Within r2SCAN, Cu4GaScTiZn (space group No. 123) is found to have a ⟨ε2^inter⟩ (800–2500 nm) of 29.
Within r2SCAN, LaMgPd (space group No. 62) is found to have an energy width ΔE of the hyperbolic window of 0.00 eV and a ⟨ε2^inter⟩ (800–2500 nm) of 40.
Within r2SCAN, Ni6PdY12 (space group No. 204) is found to have a minimum Ni–Ni interatomic distance of 2.36 Å, a nearest-neighbour bond length d(Y–Ni) of 2.66 Å and a nearest-neighbour bond length d(Y–Pd) of 3.41 Å.
PScTi2 (space group No. 63) was studied in r2SCAN, where its interband contribution to ε2 at 3 eV equals 14 and its interband contribution to ε2 at 5 eV equals 8.1.
Within r2SCAN, Ni12CuGe3 (space group P4/mmm) is found to have a n(Ge 4p) per atom summed over filled states of 3.1 and an occupied Ge 4p band center relative to the Fermi level of -4.98 eV.
Within r2SCAN+rVV10, Cs2LiCdBr5 (space group Cmc21) is found to have a n(Cs 5p) per atom summed over filled states of 6.0, a centre of gravity of the occupied Cs 5p states with respect to the top of the valence band of -6.44 eV, a n(Cd 4d) per atom summed over filled states of 10, a centre of gravity of the occupied Cd 4d states with respect to the top of the valence band of -7.10 eV, a n(Br 4p) per atom summed over filled states of 5.7 and a centre of gravity of the occupied Br 4p states with respect to the top of the valence band of -1.04 eV.
Ba2LaMg9 (space group No. 166) was studied in r2SCAN, where its main component Vzz of the EFG tensor at Ba equals -4.66 ×10²¹ V/m², its Ba quadrupolar asymmetry parameter ηQ equals 0.00, its abs(CQ) for Ba equals 26.6 MHz, its highest pure quadrupole resonance frequency of barium equals 13.3 MHz, its main component Vzz of the EFG tensor at La equals 1.96 ×10²¹ V/m² and its La quadrupolar asymmetry parameter ηQ equals 0.00.
Within r2SCAN shifted to the HSE06 gap, Ba4Cu2O9Sc2 (space group No. 69) is found to have a long-wavelength index of refraction of 2.21, an ε_inf of 4.90, a refractive index at a wavelength of 589 nm of 2.52, a long-wavelength birefringence of 0.560, a birefringence at a wavelength of 589 nm of 1.078 and a direct absorption onset at α = 1 μm⁻¹ of 2.44 eV.